wurtzite gallium nitride, Mn_Ga–F_i center, charge -1, spin 2, about Cs symmetry, nucleus: F with 1 Mn at 1.82 Å and 2 Ga at 2.04 Å, part of the defect, 1.82 Å from the atom with the most spin; PBEsol on HSE06 geometries (remark: in a test radical the isotropic part was over 25% off the all-electron value); a_iso(¹⁹F) 6.70 MHz; anisotropic ¹⁹F hyperfine constant b (A∥ = a + 2b) -9.46 MHz
monoclinic zirconia, Cl_O–F_O center, charge -1, spin 1/2, on the O site with 3 Zr at a mean 2.09 Å and the O site with 3 Zr at a mean 2.09 Å, about C1 symmetry, nucleus: F with 3 Zr at 2.16 to 2.35 Å, part of the defect, 4.63 Å from the atom with the most spin; DD-PBE0 on HSE06 geometries (remark: this charge is never the stable one); a_iso(¹⁹F) 3.93 MHz; anisotropic ¹⁹F hyperfine constant b (A∥ = a + 2b) 1.53 MHz; site spin magnetisation (Voronoi-cell integration) 0.001 electrons
alpha-alumina, F_O–Ge_Al center, charge -1, spin 1/2, about C1 symmetry, nucleus: F with 3 Al at 1.80 to 2.02 Å, part of the defect, 2.24 Å from the atom with the most spin; HSE06 (remark: this charge is never the stable one; in a test radical the isotropic part was over 25% off the all-electron value); a_iso(¹⁹F) -98.5 MHz; anisotropic ¹⁹F hyperfine constant b (A∥ = a + 2b) 23.8 MHz
C-type yttrium oxide, F_O–N_O center, charge +1, spin 1/2, about C1 symmetry, nucleus: F with 4 Y at 2.33 to 2.53 Å, part of the defect, 2.96 Å from the atom with the most spin; DD-PBE0 on HSE06 geometries; a_iso(¹⁹F) -2.34 MHz; anisotropic ¹⁹F hyperfine constant b (A∥ = a + 2b) 3.04 MHz; site spin magnetisation (Voronoi-cell integration) 0.000 electrons
hafnium oxide (HfO2) [Pca21, No. 29], F_O–N_O center, charge -1, spin 1/2, on the O site with 3 Hf at a mean 2.10 Å and the O site with 4 Hf at a mean 2.18 Å, about C1 symmetry, nucleus: F with 3 Hf at 2.15 to 2.31 Å, part of the defect, 2.15 Å from the atom with the most spin; DD-PBE0 on HSE06 geometries (remark: this charge is never the stable one; the electron may be partly the host's own); a_iso(¹⁹F) -2.95 MHz; anisotropic ¹⁹F hyperfine constant b (A∥ = a + 2b) 4.74 MHz; site spin magnetisation (Voronoi-cell integration) 0.009 electrons
4H-silicon carbide, B_Si–F_i center, 4H polytype, charge -1, spin 1/2, on the quasi-cubic site of Si, about C1 symmetry, nucleus: F with 1 B at 1.39 Å, part of the defect, 1.9 Å from the atom with the most spin; HSE06 (remark: this charge is never the stable one; in a test radical the isotropic part was over 25% off the all-electron value); a_iso(¹⁹F) 1236 MHz; anisotropic ¹⁹F hyperfine constant b (A∥ = a + 2b) 123 MHz
anatase TiO2 [I41/amd], F on O's site next to N on O's site, charge +1, spin 1/2, about Cs symmetry, nucleus: F with 3 Ti at 2.05 to 2.26 Å, part of the defect, 2.54 Å from the atom with the most spin; DD-PBE0 on HSE06 geometries (remark: this charge is never the stable one); a_iso(¹⁹F) -8.93 MHz; anisotropic ¹⁹F hyperfine constant b (A∥ = a + 2b) -4.51 MHz; site spin magnetisation (Voronoi-cell integration) 0.002 electrons
c-indium oxide, Ga_In–F_i center, charge 0, spin 1/2, on the In site with 6 O at a mean 2.18 Å, about C1 symmetry, nucleus: F with 2 In at 2.11 to 2.14 Å and 1 O at 2.34 Å, part of the defect, 2.34 Å from the atom with the most spin; DD-PBE0 on HSE06 geometries; a_iso(¹⁹F) 95.0 MHz; anisotropic ¹⁹F hyperfine constant b (A∥ = a + 2b) 104 MHz; site spin magnetisation (Voronoi-cell integration) 0.050 electrons
hexagonal lanthanum oxide [P-3m1, No. 164], F_O–V_O center, charge -2, spin 3/2, on the O site with 6 La at a mean 2.73 Å and the O site with 4 La at a mean 2.39 Å, about Cs symmetry, nucleus: F with 6 La at 2.64 to 2.96 Å and 1 O at 2.97 Å, part of the defect, 2.91 Å from the atom with the most spin; PBEsol on HSE06 geometries (remark: the ground state is unsure; in a test radical the isotropic part was over 25% off the all-electron value); a_iso(¹⁹F) 15.3 MHz; anisotropic ¹⁹F hyperfine constant b (A∥ = a + 2b) 2.20 MHz
zircon-type ZrSiO4, F_O–Y_Zr center, charge +1, spin 1/2, about C1 symmetry, nucleus: F with 1 Si at 1.66 Å, 1 Y at 2.34 Å and 1 Zr at 2.57 Å, part of the defect, 3.02 Å from the atom with the most spin; r²SCAN on HSE06 geometries (remark: in a test radical the isotropic part was over 25% off the all-electron value); a_iso(¹⁹F) -2.43 MHz; anisotropic ¹⁹F hyperfine constant b (A∥ = a + 2b) 3.44 MHz
HfZrO4 [Pc], Al on Hf's site next to F on O's site, polar orthorhombic phase, Hf and Zr in alternate (001) planes, charge +1, spin 1/2, on the O site with 2 Hf and 1 Zr at a mean 2.11 Å, about C1 symmetry, nucleus: F with 1 Hf at 2.08 Å and 1 Zr at 2.21 Å, part of the defect, 2.61 Å from the atom with the most spin; DD-PBE0 on HSE06 geometries (remark: a lower, rearranged state exists); a_iso(¹⁹F) 2.56 MHz; anisotropic ¹⁹F hyperfine constant b (A∥ = a + 2b) 13.0 MHz; site spin magnetisation (Voronoi-cell integration) 0.004 electrons
zircon-type hafnium silicate, F_O–P_Si center, charge +1, spin 1/2, about Cs symmetry, nucleus: F with 2 Hf at 2.08 to 2.22 Å and 1 O at 2.38 Å, part of the defect, 2.62 Å from the atom with the most spin; PBEsol on HSE06 geometries (remark: this charge is never the stable one; in a test radical the isotropic part was over 25% off the all-electron value); a_iso(¹⁹F) 2.15 MHz; anisotropic ¹⁹F hyperfine constant b (A∥ = a + 2b) 2.52 MHz